In the lab, unstrained NaNO3 (soda niter (calcite type), R-3c) shows a = 5.07, c = 16.829 Å (298 K, X-ray diffraction). In the lab, unstrained NaNO3 (soda-niter, R-3c) shows a density of 2.25 g/cm³. Within DFT (PBEsol), soda niter (NaNO3) (+2.4% biaxial strain in the (0001) plane) is found to have a lattice constant a of 5.236 Å, a unit cell dimension c of 16.01 Å, a density ρ of 2.228 g/cm³, a mean NN distance of 1.496 Å, a d_min(O–first shell) of 1.262 Å and a longest O–neighbour distance in the first coordination sphere of 1.262 Å. Within DFT (PBEsol), GaAlS3 (space group Cc, no. 9) (-0.75% biaxial strain in the (001) plane) is found to have a computed minimum direct band gap of 2.217 eV. L10 FePd (spins ferromagnetic) was studied in DFT (LDA), where its average volume per atom equals 12.7 Å^3/atom. Within DFT (PBEsol), Hf2ZrSiO8 (space group I-4m2) is found to have an average electron effective mass of 0.58 m₀. CSi3 (space group P-4m2, no. 115) was studied in GFN1-xTB (tight binding), where its B0 equals 129 GPa. Within SevenNet-0 (machine-learned potential), ordered PdGe0.25Si0.75 (space group Pm, no. 6) (remark: doubtful: it relaxed to a cell whose proportions differ from the given one's by over 8%) is found to have a B0 of 131 GPa. CdIn2SnO6 (space group P-6m2, no. 187) (on the lattice of ZnIn2SnO6) was studied in DFT (PBE), where its mean NN distance equals 2.063 Å and its avg. NN distance at the Cd site (5 neighbors) equals 2.149 Å. Within GFN1-xTB (tight binding), Mo3ReS8 (space group P-6m2, no. 187) (-4.5% uniaxial strain along [1-100], other dimensions held) (remark: doubtful: it relaxed to a cell whose proportions differ from the given one's by over 8%) is found to have a computed electronic band gap of 0.00 eV. Within PBE+U, Gd2Cr3Co14 (space group R-3m, no. 166) is found to have a lattice constant a of 8.326 Å and a unit cell dimension c of 12.05 Å. ordered Mn2In0.5Al0.5C (space group P-6m2, no. 187) was studied in DFT (r2SCAN) (remark: doubtful: it includes the strain energy of another functional's geometry), where its E_f equals -0.13 eV atom⁻¹. Within DFT (PBEsol), Co3Fe2Ni (space group Pmm2) is found to have an E_f of 0.03 eV atom⁻¹. ordered Mg0.5Zn0.5O (space group P3m1, no. 156) (+3% biaxial strain in the (0001) plane, other dimensions held) was studied in rigid-ion Morse (force field), where its E(ε) − E(0) equals 19.35 meV per atom and its average in-plane stress (tensile positive) equals 8.117 GPa. ordered Sr0.5Ca0.5MnO3 (space group P4/mmm, no. 123) was studied in DFT (PBE) (remark: not the ground state), where its magnetic moment equals 0.60 μB/atom. Within DFT (LDA), ordered Sc0.5In0.5N (space group R-3m, no. 166) is found to have a computed minimum direct band gap of 2.279 eV. Within PW91, ZrTiO4 (space group I-4m2) is found to have an average volume per atom of 13.1 Å^3/atom. CaLaAuSi3 (space group Amm2) (-2.25% biaxial strain in the (001) plane) was studied in DFT (r2SCAN), where its computed electronic band gap equals 0.00 eV.